First-principles data

When zirconium incorporated on the titanium sublattice (ZrTi) in 1T-S₂Ti (1 in 9) is calculated with rVV10, the DOS within ~0.4 eV of EF is 0.223 states/eV per atom. We ran GGA-PBEsol on neutral antisite titanium on the aluminum sublattice (TiAl) in TiAl₂ intermetallic [I4/mmm] (27-atom cell) and found that its DOS within ~0.4 eV of EF is 0.674 states/eV per atom. We ran DFT-LDA on LaMn₂NSi [Cmcm] (remark: not the ground state) and found that its DOS within ~0.4 eV of EF is 0.710 states/eV per atom, its spin polarization ratio near the Fermi energy is -13.79 % and its highest spin moment of any atom is 1.510 μ_B. When the titanium bismuth aluminum oxide TiBiAl₂O₆ [R3] is calculated with r²SCAN (remark: doubtful: the run may have ended in a false, metastable or unconverged electronic or spin state), the DOS within ~0.4 eV of EF is 0.275 states/eV per atom. When GePt₂Si₂ [P1̄] is calculated with mBEEF, the DOS within ~0.4 eV of EF is 0.302 states/eV per atom. When the palladium nickel selenide Pd₃NiSe₄ [P4₂/m] is calculated with r²SCAN+rVV10 (remark: doubtful: the average over energy may be far from the value at the Fermi level itself, and can even change the other way), the DOS within ~0.4 eV of EF is 0.510 states/eV per atom. When neutral argon at an interstitial site (Arᵢ) in strontium platinum phosphide SrPt₃P [C2/m] (30-atom cell) is calculated with HSE12, the DOS within ~0.4 eV of EF is 0.237 states/eV per atom. When a neutral magnesium vacancy defect (VMg) (next to 2 Ag, 8 Ca and 4 Mg) in Ca₃Mg₂Ag intermetallic [C2/m] (36-atom cell) is calculated with DFT-LDA, the DOS within ~0.4 eV of EF is 0.789 states/eV per atom. When EuZn2Ga2 [P4/nmm] is calculated with HISS (remark: doubtful), the DOS within ~0.4 eV of EF is 0.307 states/eV per atom. When TiPd₂ intermetallic [I4/mmm] is calculated with GGA-PBEsol (remark: doubtful: it relaxed to a cell whose proportions differ from the given one's by over 8%), the DOS within ~0.4 eV of EF is 0.650 states/eV per atom. We ran DFT-LDA on neutral antisite aluminum on the yttrium sublattice (AlY) (next to 16 Al) in Y₂CuAl₇ intermetallic [P4mm] (30-atom cell) and found that its DOS within ~0.4 eV of EF is 0.362 states/eV per atom. When TiTa6W5 [Immm] is calculated with HISS, the DOS within ~0.4 eV of EF is 0.655 states/eV per atom.